Calculations on ScAlSi (Cmcm) (no spin) with DFT-r2SCAN yield a formation energy of -0.47 eV per atom.